At the r²SCAN level, a neutral missing rubidium atom in N2Rb2Te (#15) (30-atom host supercell, chemical potentials taken from the elemental phases) shows an E_f of 2.94 eV.

At the r²SCAN level, In substituting for Al in La6AlBi (P4/mmm) (1 in 4) shows a mean density of states in a window of roughly ±0.4 eV centred on EF of 1.178 states/eV per atom.

At the r²SCAN+SOC level, a substitutional platinum impurity at the copper site (site 3 of 4) in Cu3Ni (#166) (doped with 4.17% platinum) shows a mean density of states in a window of roughly ±0.4 eV centred on EF of 0.616 states/eV per atom.

According to GGA-PBEsol, a neutral missing palladium atom (site 5 of 7) in BiCuPd14 (#38) (32-atom host supercell, chemical potentials taken from the elemental phases) has an E_f of 1.51 eV.

According to vdW-DF3-opt2, Ag2HgS2Se2Sn (#5) (remark: doubtful: it includes the strain energy of another functional's geometry) has an enthalpy of formation of -0.23 eV per atom.

According to HSE, a neutral Sn-on-Zr antisite in HfZrSnN (P-6m2) (32-atom cell, from the pure elements) (remark: doubtful: it includes the strain energy of another functional's geometry) has an E_f of 4.25 eV.

At the r²SCAN level, a (101) slab of triuranium silicide (U3Si) (#140) (film 7.3 angstroms in thickness) shows a mean density of states in a window of roughly ±0.2 eV centred on EF of 2.469 states/eV per atom.

At the r²SCAN level, the (001) surface of Au2Cu (I4/mmm) (17.2 Å film) shows an E_vac − EF of 4.93 eV.

According to vdW-DF3-opt1, Cu2Ni2Ru (#166) has a mean density of states in a window of roughly ±0.2 eV centred on EF of 0.872 states/eV per atom.

According to HSE, a substitutional thallium impurity at the indium site (site 1 of 2) in Al2GaIn3Sb6 (#3) (site fraction 1/6) has a calculated largest energy gap near the Fermi level of 0.685 eV and a calculated occupied-unoccupied gap of 0.685 eV.

According to rev-vdW-DF2, a substitutional lead impurity at the antimony site in BaRh2Sb (#166) (site fraction 1/8) has a mean density of states in a window of roughly ±0.4 eV centred on EF of 0.648 states/eV per atom.

At the GGA-PBEsol level, a substitutional indium impurity at the strontium site (9-fold site) in BFN2Sr2 (#62) (site fraction 1/16) shows a total magnetization of the cell of 1 μB and a maximum site-projected spin moment of 0.149 μB.

According to GGA-PBEsol, a substitutional mercury impurity at the indium site in InN4PZn2 (#31) (site fraction 1/4) has a substitution energy of 3.05 eV.

According to r²SCAN+D3(BJ), the (111) surface of Cs2PoAt6 (Fm-3m) (20.7 Å film) has an ionization potential (IP) of 5.60 eV.

At the PET-OMAD-S (machine-learned potential) level, Pd substituting for Ag in SrAg3Al2 (P6/mmm) (1 in 18) shows a substitution energy of -1.05 eV.

At the HSE level, Pb substituting for B in Mg3BN3 (P4/mmm) (1 in 8) shows a calculated largest energy gap near the Fermi level of 1.405 eV, a calculated occupied-unoccupied gap of 0.000 eV, a total magnetization of the cell of 1 μB and a maximum site-projected spin moment of 0.255 μB.

At the r²SCAN level, a (10-10)-oriented La3STe2 surface (#164) (film 11.2 angstroms in thickness) shows a surface energy of 0.99 J/m2.

According to rev-vdW-DF2, a (11-20)-oriented AuMg4Pd2Rh surface (#166) (film 11.1 angstroms in thickness) has a mean density of states in a window of roughly ±0.2 eV centred on EF of 0.377 states/eV per atom.

According to vdW-DF2, Cl2F2La2Se (#166) (remark: doubtful) has a me* of 7.18 m0.

According to GGA-PBEsol, a (110)-oriented Ag2Cu3F8 surface (#12) (film 15.3 angstroms in thickness) has a net spin moment of 0.23 Bohr magnetons per atom.

At the HSE level, a slab cut parallel to the (100) plane of AlAsB2P2 (roughly 9 angstroms thick, using the ordered phase's crystallographic axes) shows a calculated band gap of 0.00 eV.

At the GGA-PBEsol level, a neutral missing chlorine atom in Cl2INa (#166) (28-atom host supercell, chemical potentials taken from the elemental phases) shows an E_f of 1.66 eV.

At the r²SCAN+SOC level, B8Ru6Ta7 (#175) shows a mean density of states in a window of roughly ±0.4 eV centred on EF of 0.366 states/eV per atom.

At the GGA-PBEsol level, the (001) surface of VPd2NiGe2 (P-4m2) (6.6 Å film) shows an average nearest-neighbour interatomic distance of 2.534 Å, a film thickness t from the outermost nuclear positions of 4.154 Å and a smallest interatomic separation of 2.526 Å.